Simulation summary

Within r2SCAN+rVV10, tetragonal BaMnSbF (P4/nmm, #129) is found to have an averaged Ba self-IFC of 88 N/m, an averaged Mn self-IFC of 87 N/m, an averaged Sb self-IFC of 108 N/m and an averaged F self-IFC of 56 N/m.

YSc3S6 (P21/m) (at 300 K) was studied in DFT (r2SCAN), where its lattice heat conductivity equals 3.1 W/(m K), its isotope-pure lattice thermal conductivity (LTC) equals 3.2 W/(m K), its κ_lat (grain size 100 nm) equals 2.5 W/(m K), its phonon thermal diffusivity Dph equals 1.7 mm²/s, its CV/V equals 1.84 MJ/(m³ K) and its anharmonic linewidth/frequency (heat-capacity-weighted, %) equals 1.6.

Holes in tetragonal Cu2MgSiS4 (I-42m, #121) was studied in r2SCAN+SOC, where its thermopower at 900 K for a doping level of 1e+18 cm⁻³ equals 808 μV/K, its thermopower at 900 K for a doping level of 1e+19 cm⁻³ equals 610 μV/K, its thermopower at 900 K for a doping level of 1e+20 cm⁻³ equals 413 μV/K and its thermopower at 900 K for a doping level of 1e+21 cm⁻³ equals 228 μV/K.

monoclinic Sr4CrMoO8 (C2/m, #12) was studied in r2SCAN+U, where its highest lattice vibrational frequency equals 839 1/cm, its ⟨ωph⟩ equals 306 1/cm, its Debye temperature from the mean lattice vibrational frequency equals 587 K, its largest phonon band gap equals 12 1/cm, its zero-point vibrational energy equals 56.9 meV per atom and its gravimetric heat capacity at constant volume (298 K) equals 0.454 J/g·K.

rhombohedral SrNi2(AsO4)2 (R-3, #148) was studied in r2SCAN+U, where its one-dimensional rms displacement of Sr atoms at 298 K equals 0.133 Å, its one-dimensional rms displacement of Ni atoms at 298 K equals 0.074 Å, its one-dimensional rms displacement of As atoms at 298 K equals 0.069 Å and its one-dimensional rms displacement of O atoms at 298 K equals 0.094 Å.

Within hybrid DFT (HSE06), cubic SrY2O4 (Fd-3m, #227) is found to have an electronic contribution to the dielectric constant of 3.30, a real part of the refractive index of 1.82, an optical birefringence of 0.000, a reflectance R (hν < Eg) of 0.084 and an electronic contribution to the polarizability of 12.1 Å³ per formula unit.

Electron transport in orthorhombic HfSnO4 (Cmmm, #65) was studied in r2SCAN+SOC, where its thermopower at 600 K for a doping level of 1e+18 cm⁻³ equals -455 μV/K, its thermopower at 600 K for a doping level of 1e+19 cm⁻³ equals -261 μV/K and its thermopower at 600 K for a doping level of 1e+20 cm⁻³ equals -99 μV/K.

SrPd(PO4)2 (C2/c) (at 300 K) was studied in DFT (r2SCAN), where its cubic anharmonicity of the forces at classical thermal amplitudes as a percentage of the harmonic term equals 14, its four-phonon scattering as a percentage of all scattering of heat-carrying phonons equals 12 and its 100 × κC/(κP + κC) equals 12.

Holes in tetragonal Pt5AlP (P4/mmm, #123) was studied in HSE06+SOC, where its thermopower at 900 K for a doping level of 1e+18 cm⁻³ equals 1 μV/K, its thermopower at 900 K for a doping level of 1e+19 cm⁻³ equals 1 μV/K, its thermopower at 900 K for a doping level of 1e+20 cm⁻³ equals 2 μV/K and its thermopower at 900 K for a doping level of 1e+21 cm⁻³ equals 11 μV/K.

Within PBEsol on HSE06 bands, electron transport in sapphire (Al2O3) is found to have a conductivity effective mass m*a (300 K) of 0.38 m_e and a c-axis conductivity mass at 300 K of 0.41 m_e.

orthorhombic Ce(SO4)2·4H2O (Fddd, #70) was studied in r2SCAN+rVV10 and r2SCAN, where its vibrational frequency with the highest IR intensity equals 3289 1/cm, its absolute infrared intensity of the most intense band equals 11196 km/mol, its summed IR intensity ΣI_IR equals 35936 km/mol and its ωLO,max equals 3473 1/cm.

Within DFT (r2SCAN), monoclinic CaSi(PO4)2 (C2/m, #12) is found to have a pressure coefficient dω/dp of the highest optical phonon of 3.8 cm-1/GPa, a Grüneisen parameter γi of the highest-wavenumber mode of 0.27, a minimum mode Grüneisen parameter for frequencies at or above 50 cm-1 of 0.13 and a bulk modulus B of 88 GPa.

Within r2SCAN+rVV10, monoclinic TiF4 (C2/c, #15) (remark: without LO-TO splitting) is found to have an ω_max(Γ) of 790 1/cm.

Within HSE06+SOC, holes in Bi2Ge2Se5 (P-3m1) is found to have a thermopower at 300 K for a doping level of 1e+18 cm⁻³ of 457 μV/K, a thermopower at 300 K for a doping level of 1e+19 cm⁻³ of 282 μV/K, a thermopower at 300 K for a doping level of 1e+20 cm⁻³ of 140 μV/K and a thermopower at 300 K for a doping level of 1e+21 cm⁻³ of 63 μV/K.

defect chalcopyrite HgIn2Te4 was studied in r2SCAN and r2SCAN+rVV10, where its ωLO,max equals 184 1/cm.

Within HSE06+SOC, electron transport in monoclinic NaYMgWO6 (P21, #4) (remark: The electrons are so heavy that they may hop rather than move in bands, which the calculation assumes) is found to have a thermopower at 900 K for a doping level of 1e+18 cm⁻³ of -826 μV/K, a thermopower at 900 K for a doping level of 1e+19 cm⁻³ of -628 μV/K, a thermopower at 900 K for a doping level of 1e+20 cm⁻³ of -430 μV/K and a thermopower at 900 K for a doping level of 1e+21 cm⁻³ of -233 μV/K.

hexagonal Rb2ThF6 (P-62m, #189) was studied in DFT (r2SCAN), where its enthalpy of formation equals -3.88 eV atom⁻¹.

trigonal ordered Cd0.2Zn0.8S (P3m1, #156) was studied in DFT (r2SCAN), where its ε(0) equals 8.6.

Within PBEsol+SOC, hexagonal Mg4RuIrGe2 (P-6m2, #187) is found to have a temperature coefficient of resistance (TCR) at 300 K of 0.36 % per K, a ρ(77 K) of 5.5 uOhm cm, a 8 nm wire resistivity at 300 K along the best of three axes of 32 uOhm cm, a current-weighted carrier mean free path ℓ (300 K) of 5.0 nm, a transport relaxation time τtr (Drude model, 300 K) of 7.2 fs and a Wiedemann–Franz estimate of κe at T = 300 K of 24 W/(m K).

GaSi23 (Pm-3n) (at 300 K) was studied in DFT (r2SCAN) (remark: metallic, and in good metals electrons carry most of the heat; the lattice part leaves out scattering by electrons, so may be too high), where its lattice heat conductivity equals 4.6 W/(m K), its isotope-pure lattice thermal conductivity (LTC) equals 4.6 W/(m K), its κ_lat (grain size 100 nm) equals 3.4 W/(m K), its phonon thermal diffusivity Dph equals 3.0 mm²/s, its CV/V equals 1.54 MJ/(m³ K) and its anharmonic linewidth/frequency (heat-capacity-weighted, %) equals 5.3.

monoclinic MnZr2TaO8 (C2/m, #12) was studied in r2SCAN+U, where its lattice vibrational free energy at 50 K equals 66 meV per atom, its lattice vibrational free energy at 100 K equals 65 meV per atom, its lattice vibrational free energy at 200 K equals 56 meV per atom, its lattice vibrational free energy at 298 K equals 40 meV per atom, its lattice vibrational free energy at 600 K equals -46 meV per atom and its lattice vibrational free energy at 1000 K equals -215 meV per atom.

Within r2SCAN+SOC, electron transport in tetragonal AgCu2AsS4 (I-42m, #121) (remark: The undoped crystal's own electrons and holes change the coefficient by 10 μV/K or more up to 10¹⁸ per cm³ at 600 K and up to 10¹⁹ at 900 K, and the second set's often at heavier doping and lower temperature too. Those values hang on the gap, and on giving electrons and holes the same relaxation time. r2SCAN usually makes a gap too narrow. HSE06 gives these bands a gap of 1.21 eV) is found to have a thermopower at 900 K for a doping level of 1e+18 cm⁻³ of -36 μV/K, a thermopower at 900 K for a doping level of 1e+19 cm⁻³ of -174 μV/K, a thermopower at 900 K for a doping level of 1e+20 cm⁻³ of -246 μV/K and a thermopower at 900 K for a doping level of 1e+21 cm⁻³ of -114 μV/K.

Within DFT (r2SCAN), orthorhombic LaMg2VN4 (Pmn21, #31) is found to have a one-dimensional rms displacement of La atoms at 298 K of 0.089 Å, a one-dimensional rms displacement of Mg atoms at 298 K of 0.085 Å, a one-dimensional rms displacement of V atoms at 298 K of 0.066 Å and a one-dimensional rms displacement of N atoms at 298 K of 0.088 Å.

Within DFT (r2SCAN), rhombohedral CaSnO3 (R-3, #148) (for T = 600 K) is found to have a frequency at which the normalised accumulated lattice thermal conductivity for 100 nm crystallites reaches 50% of 87 1/cm and a frequency at which the normalised accumulated lattice thermal conductivity for 100 nm crystallites reaches 90% of 232 1/cm.